First-principles data

crystal; space group; case; functional; volume [A^3/atom]
rhombohedral B₁₃P₂; R3̄m; -; MACE-MPA-0 (machine-learned potential); 9
tetragonal Al₅S₄Si; I4/m; at 8 GPa; DFT (LDA); 15
tetragonal MgPd₂Pt₅; I4/mmm; -; DFT (r2SCAN); 15
LaPdCuZn; R3m; -; hybrid DFT (HSE06); 20